Calculations on the aqueous species Fe(NH3)3(OH)(H2O)2⁺ (octahedral environment, total spin 2) with B3LYP-D4/C-PCM with 12 explicit outer waters yield a mean coordination bond length ⟨Fe–NH3⟩ of 2.217 Å, a mean iron–oxygen distance for coordinated OH⁻ of 2.057 Å, a mean Fe–O(H2O) bond length of 2.316 Å, a hydrogen-bond number NHB (donor: solute, acceptor: outer waters) of 9 and a number of hydrogen bonds accepted from outer-sphere water molecules of 4.
Calculations on the aqueous [Fe(NH3)(H2O)5]³⁺ ion (octahedral coordination, spin sextet) with B3LYP-D4/C-PCM with 12 explicit outer waters yield a mean coordination bond length ⟨Fe–NH3⟩ of 2.133 Å, a mean Fe–O(H2O) bond length of 2.041 Å, a hydrogen-bond number NHB (donor: solute, acceptor: outer waters) of 11 and a number of hydrogen bonds accepted from outer-sphere water molecules of 1.
With B3LYP-D4/C-PCM with 12 explicit outer waters, we obtain for [Fe(NH3)3(H2O)3]2+ in water (octahedral environment, total spin 2) a mean coordination bond length ⟨Fe–NH3⟩ of 2.190 Å, a mean Fe–O(H2O) bond length of 2.235 Å, a hydrogen-bond number NHB (donor: solute, acceptor: outer waters) of 8 and a number of hydrogen bonds accepted from outer-sphere water molecules of 2.
Calculations on the aqueous species Fe(NH3)2(OH)(H2O)2⁺ (trigonal bipyramidal, quintet) with B3LYP-D4/C-PCM with 12 explicit outer waters yield a mean coordination bond length ⟨Fe–NH3⟩ of 2.141 Å, a mean iron–oxygen distance for coordinated OH⁻ of 1.960 Å, a mean Fe–O(H2O) bond length of 2.234 Å, a hydrogen-bond number NHB (donor: solute, acceptor: outer waters) of 6 and a number of hydrogen bonds accepted from outer-sphere water molecules of 4.